We ran B3LYP-D4/C-PCM on the aqueous cleavage of the Si-N bond of Si(NH2)2(OH)-NHSiH3 (a cluster model of silicon nitride) by H3PO4 (2 further explicit waters, etchant at 1 mol/L, associative path) (remark: this method missed its lab check; probably overstates the barrier, as another protonated group would leave first; another path, with a much lower barrier, may be taken instead; ωB97M-V's Si-N barriers are far below those from measured etch rates) and found that its ΔG(lower → upper point) at T = 25 °C using the barrier-determining pair from ωB97M-V is 58.7 kJ/mol.